Computed values

formula & space group & case & theory & remark & result \\
\hline
ferroelectric LiTaO3 & R3c & interstitial P & r2SCAN with HSE06 band edges & a lower state may be missing; the host's gap is unsure & E(3+/-) - E_VBM 4.21 eV; E_CBM - E(3+/-) 1.23 eV; E(-/3-) - E_VBM 4.60 eV; E_CBM - E(-/3-) 0.84 eV \\
α-Al2O3 & - & O vacancy defect next to a Cl atom occupying an O lattice site, most stable configuration of each charge state & DD-r2SCAN & not checked against measurements & E(+/0) - E_VBM 7.89 eV; ∂(ε(+1/0) − E_VBM)/∂P 22 meV/GPa; pressure derivative of the (+1/0) level depth below the conduction-band minimum 29 meV/GPa \\
α-Ga2O3 & R-3c & Co interstitial & r2SCAN with HSE06 band edges & a lower state may be missing; less sure for a partly filled d or f shell; an unsure finite-size correction; the host's gap may be too narrow & E(3+/2+) - E_VBM 2.66 eV; E_CBM - E(3+/2+) 1.98 eV \\
baddeleyite-type HfO2 & - & Cu atom occupying a Hf lattice site & G0W0@r2SCAN + r2SCAN relaxation energies & less sure for a partly filled d or f shell; a charge may not be stable; the carriers may be the host's own; the host's gap may be too narrow; not converged with the cell's size; not checked against measurements & E(3+/2+) - E_VBM 0.06 eV \\
zircon (ZrSiO4) & - & Cu interstitial & DFT-HSE06 & a lower state may be missing; the carriers may be the host's own; less sure for a partly filled d or f shell; a charge may not be stable; the host's gap may be too narrow; this method missed its lab check & E(3+/2+) - E_VBM 0.14 eV; E_CBM - E(3+/2+) 6.31 eV \\
nitrogen-on-oxygen substitutional defect in In2O3 (amorphous) & - & averaged over sites & DFT-HSE06 & a learned potential made the glass; not checked against measurements, and a related check on crystals missed & E(+/-) - E_VBM 1.72 eV \\
C & Fd-3m & Os on C's site, net spin 0 μB at charge 0 and 1 μB at charge -1 & DFT-r2SCAN & one charge would lose its carrier to a band; this method missed its lab check & E(0/-) - E_VBM 4.54 eV; E_CBM - E(0/-) -0.18 eV \\
InGaZnO4 & P2/m & O vacancy defect next to a Ga antisite on the Zn site, ordered-cation model, O site with local environment In×3, Zn×1, mean 2.12 Å, N↑ − N↓ equivalent to 0 μB at q = +3 and 1 μB at q = +2 & HISS & one charge is never the lowest (negative U); the pair isn't bound at some charges; this method missed its lab check & E(3+/2+) - E_VBM 3.15 eV; E_CBM - E(3+/2+) 0.90 eV \\
ordered Ga0.125Al0.875N & Cm & Ru atom occupying an Al lattice site, atomically ordered alloy, substitution at the 4b Wyckoff site, 4 neighbouring N atoms, average site–N distance 1.89 Å & G0W0@r2SCAN + r2SCAN relaxation energies & less sure for a partly filled d or f shell; the host's gap may be too narrow; not converged with the cell's size; not checked against measurements & E(2+/+) - E_VBM 1.24 eV; E(+/0) - E_VBM 3.07 eV \\
additional strontium atom in the amorphous Si3N4 matrix & - & averaged over the lowest-energy site in each cell & DFT-r2SCAN & not checked against measurements; a learned potential made the glass; the guest binds to a flaw of the glass in some cells; a charge between them is left out, as it didn't stay on the guest & E(2+/0) - E_VBM 1.42 eV \\
interstitial Ba atom in organosilicate glass (SiCOH) with a single methyl group per Si & - & averaged over the lowest-energy site in each cell & r2SCAN+rVV10 on r2SCAN geometries & not checked against measurements; the glass is a bond-switching model & E(2+/0) - E_VBM 3.55 eV \\
ordered Sc0.125Al0.875N & Cm & Ru atom occupying a Sc lattice site, ordered phase of the alloy & G0W0@r2SCAN + r2SCAN relaxation energies & less sure for a partly filled d or f shell; the host's gap may be too narrow; not converged with the cell's size; not checked against measurements & E(2+/+) - E_VBM 1.50 eV; E(+/0) - E_VBM 3.37 eV \\
rhombohedral LiNbO3 & R3c & S atom occupying an O lattice site & DFT-HSE06 & a less sure level; an unsure finite-size correction; the host's gap is unsure & E(6+/2+) - E_VBM 2.59 eV; E_CBM - E(6+/2+) 2.64 eV \\
single Cr atom adsorbed on a suspended h-BN monolayer & - & - & dielectric-dependent range-separated hybrid r2SCAN & the electrons may not be bound; such values missed their lab check & E(0/-) - E_VBM 7.08 eV; (0/-1) transition level referenced to vacuum -0.77 eV \\
ordered In0.75Al0.25As & P-43m & N interstitial, ordered phase of the alloy & DFT-HSE06 & a lower state may be missing; spin-orbit coupling matters here, and is left out; this method missed its lab check & E(+/0) - E_VBM 0.30 eV; E_CBM - E(+/0) 0.74 eV \\
wurtzite AlN & - & Tc atom occupying an Al lattice site, most stable configuration of each charge state & DD-r2SCAN & not checked against measurements & E(2+/+) - E_VBM 2.36 eV; ∂(ε(+2/+1) − E_VBM)/∂P -4 meV/GPa; pressure derivative of the (+2/+1) level depth below the conduction-band minimum 47 meV/GPa \\
beta-Si3N4 & P6_3/m & O interstitial, most stable configuration of each charge state & DFT-r2SCAN & one charge would lose its carrier to a band; not checked against measurements & E(+/0) - E_VBM -0.55 eV; ∂(ε(+1/0) − E_VBM)/∂P -48 meV/GPa; pressure derivative of the (+1/0) level depth below the conduction-band minimum 62 meV/GPa \\
ordered Hf0.5Zr0.5O2 & P-1 & C interstitial, ordered phase of the alloy & DFT-HSE06 & a lower state may be missing; the host's gap may be too narrow; this method missed its lab check & E(4+/2+) - E_VBM 2.34 eV; E_CBM - E(4+/2+) 3.11 eV \\
2H-WSe2 & - & I atom occupying a Se lattice site & DD-RSH-CAM & this method missed its lab check & E(+/0) - E_VBM 1.22 eV; E_CBM - E(+/0) 0.29 eV \\
substrate-free 1L 2H-MoSe2 with one Ni adatom & - & - & DFT-HSE06 & such values missed their lab check & E(+/0) - E_VBM 0.79 eV; E_CBM - E(+/0) 1.18 eV; (+1/0) transition level referenced to vacuum -4.93 eV \\
S on W's site in free-standing monolayer WS2 (2H) under 4% biaxial tension & - & - & r2SCAN+rVV10 & such values missed their lab check & E(+/0) - E_VBM -0.43 eV; E_CBM - E(+/0) 1.44 eV; (+1/0) transition level referenced to vacuum -6.12 eV; E(0/-) - E_VBM 1.12 eV; E_CBM - E(0/-) -0.11 eV; (0/-1) transition level referenced to vacuum -4.57 eV \\
N adatom on free-standing monolayer black phosphorus & - & - & DFT-HSE06 & the same atoms are lower as another defect; such values missed their lab check & E(+/0) - E_VBM 0.49 eV; E_CBM - E(+/0) 1.11 eV; (+1/0) transition level referenced to vacuum -4.97 eV; E(0/-) - E_VBM 0.92 eV; E_CBM - E(0/-) 0.68 eV; (0/-1) transition level referenced to vacuum -4.54 eV \\
rhombohedral YOF & - & S atom occupying a F lattice site & G0W0@r2SCAN + r2SCAN relaxation energies & the host's gap may be too narrow; not converged with the cell's size; not checked against measurements & E(+/-) - E_VBM 2.80 eV \\
rhombohedral BaTiO3 & - & C atom occupying a Ti lattice site & DD-RSH-CAM & the carriers may be the host's own; a charge may not be stable & E(4+/3+) - E_VBM 1.27 eV; E_CBM - E(4+/3+) 4.03 eV; E(3+/0) - E_VBM 1.56 eV; E_CBM - E(3+/0) 3.74 eV \\